## cubic Zn$_{7}$Ta [Fm$\bar{3}$m], neutral oxygen interstitial (O$_{i}$), 32-atom cell
HSE06 hybrid DFT results
density of electronic states g(E) within roughly 0.4 eV on either side of the Fermi level: 0.265 states/eV per atom

## rhombohedral CuAgPt$_{2}$Sc$_{4}$ [R$\bar{3}$m], neutral silver-on-copper antisite defect (Ag$_{Cu}$), 32-atom cell
BEEF-vdW results
density of electronic states g(E) within roughly 0.4 eV on either side of the Fermi level: 0.758 states/eV per atom

## tetragonal AuNbHf [P4/nmm], neutral niobium vacancy defect (Vac$_{Nb}$), 24-atom cell
r2SCAN meta-GGA results
density of electronic states g(E) within roughly 0.4 eV on either side of the Fermi level: 0.706 states/eV per atom

## tetragonal PbZr$_{2}$O$_{2}$ [I4/mmm], hafnium incorporated on the zirconium sublattice (Hf$_{Zr}$), 10% Hf
optB86b-vdW results
density of electronic states g(E) within roughly 0.4 eV on either side of the Fermi level: 0.461 states/eV per atom

## tetragonal Zn$_{4}$PtMg$_{5}$ [P4/mmm]
rev-vdW-DF2 results
density of electronic states g(E) within roughly 0.4 eV on either side of the Fermi level: 0.292 states/eV per atom

## orthorhombic ZnNiMg$_{4}$ [Fmmm]
HSE12 results
density of electronic states g(E) within roughly 0.4 eV on either side of the Fermi level: 0.302 states/eV per atom

## tetragonal PtCo$_{4}$Fe$_{3}$ [I4/mmm], neutral iron-on-cobalt antisite defect (Fe$_{Co}$), 32-atom cell
HSEsol results
density of electronic states g(E) within roughly 0.4 eV on either side of the Fermi level: 0.352 states/eV per atom
spin polarization near the Fermi level: -37.89 %
net spin magnetisation per cell: 69.86 μ_B
maximum local spin moment: 3.407 μ_B

## orthorhombic Ni$_{3}$Co$_{4}$Ru [Pmmm], neutral nickel vacancy defect (Vac$_{Ni}$) (next to 8 Co, 2 Ni and 2 Ru), 32-atom cell
DFT (PBEsol) results
density of electronic states g(E) within roughly 0.4 eV on either side of the Fermi level: 1.441 states/eV per atom
spin polarization near the Fermi level: -29.60 %
net spin magnetisation per cell: 32.56 μ_B
maximum local spin moment: 1.724 μ_B

## trigonal Ga$_{3}$ZnY$_{3}$Ge$_{2}$ [P31m], neutral germanium vacancy defect (Vac$_{Ge}$), 27-atom cell
vdW-DF3-opt2 results
density of electronic states g(E) within roughly 0.4 eV on either side of the Fermi level: 0.455 states/eV per atom

## monoclinic InAg$_{3}$ [C2/m], gallium incorporated on the indium sublattice (Ga$_{In}$), 1 in 8
r2SCAN+SOC results
density of electronic states g(E) within roughly 0.4 eV on either side of the Fermi level: 0.300 states/eV per atom

## tetragonal Ga$_{4}$Pt$_{3}$Y [P4/mmm], neutral yttrium vacancy defect (Vac$_{Y}$), 32-atom cell
DFT (PBEsol) results
density of electronic states g(E) within roughly 0.4 eV on either side of the Fermi level: 0.478 states/eV per atom

## monoclinic SnAg$_{2}$Sb [P2$_{1}$/m], neutral silver-on-tin antisite defect (Ag$_{Sn}$), 32-atom cell
r2SCAN-L results
density of electronic states g(E) within roughly 0.4 eV on either side of the Fermi level: 0.367 states/eV per atom